According to ωB97M-V//r²SCAN+rVV10, AlCl3 adsorbed on InP(100)-(2×2), ending in P dimers with one H each (coverage 0.72 per nm², intact) (remark: not checked against measurements) has an adsorption energy E_ads, with ½ E(Al2Cl6) as the adsorbate reference of -1.21 eV.